r2SCAN on HSE06 geometries run on wurtzite aluminum nitride (P63mc, hexagonal), Zr_Al–Va_N complex, charge 0, spin 1, about Cs symmetry, nucleus: Al with 3 N at 1.89 to 1.92 Å, 2.84 Å from the atom with the most spin finished: quadrupole coupling constant CQ(²⁷Al) = 6.60 MHz, spin density integrated over the atom's Voronoi cell = 0.202 electrons